{"compound": "Li3Ge", "space_group": "Fm-3m", "method": "MACE-MPA-0 (machine-learned potential)", "E_form [eV atom⁻¹]": -0.3}
{"compound": "HfNb3O8", "space_group": "R-3m", "method": "r²SCAN", "E_form [eV atom⁻¹]": -2.8}
{"compound": "Zn6SSe2Te3", "space_group": "Amm2", "method": "LDA", "remark": "doubtful: it includes the strain energy of another functional's geometry", "E_form [eV atom⁻¹]": -0.5}
{"compound": "TaPd3Si5", "space_group": "Imm2", "method": "mBEEF", "E_form [eV atom⁻¹]": -0.1}
{"compound": "FeCoIn", "space_group": "I4mm", "method": "MACE-MPA-0 (machine-learned potential)", "E_form [eV atom⁻¹]": 0.1}
{"compound": "HfGeO4", "space_group": "Pmmn", "method": "AM05", "remark": "doubtful: it includes the strain energy of another functional's geometry", "E_form [eV atom⁻¹]": -2.3}
{"compound": "SrMnGe", "space_group": "P4/nmm", "method": "HSE06", "remark": "doubtful: it includes the strain energy of another functional's geometry", "E_form [eV atom⁻¹]": -0.2}
{"compound": "CsMg2Pb2As3", "space_group": "Pmmm", "method": "rSCAN", "remark": "doubtful: it includes the strain energy of another functional's geometry", "E_form [eV atom⁻¹]": -0.4}
{"compound": "Sr4Ca2SnGeSe8", "space_group": "C2/m", "method": "r²SCAN", "E_form [eV atom⁻¹]": -1.8}
{"compound": "ordered In0.5Ga0.5S", "space_group": "P3m1", "method": "rev-vdW-DF2", "E_form [eV atom⁻¹]": -0.6}
{"compound": "La3InTe6", "space_group": "R3m", "method": "r²SCAN+rVV10", "remark": "doubtful: it includes the strain energy of another functional's geometry", "E_form [eV atom⁻¹]": -1.4}
{"compound": "ZrPt2Ge3", "space_group": "I4/mmm", "method": "PET-OMat-S (machine-learned potential)", "E_form [eV atom⁻¹]": -0.5}